Simulation summary

Crystal	Symmetry	System	Method	Remark	Isotropic hf interaction constant a of ⁶⁹Ga [MHz]	b(⁶⁹Ga) (axial hf term, A∥ = a + 2b) [MHz]
wurtzite gallium(III) nitride	P63mc	Ga_N center, charge +1, spin 3/2, about C3v symmetry, nucleus: Ga with 4 Ga at 2.33 to 2.34 Å, part of the defect and with the most spin	PBEsol on HSE06 geometries	the isotropic part lacks core polarization	-28.5	0.13